beta-Si3N4, Hf-C pair (Hf_Si–C_Si), defect charge +1, C1 point symmetry by RPBE at r²SCAN's lattice -> mean separation of the defect's carbon atom from 3 neighbouring nitrogen atoms 1.374 Å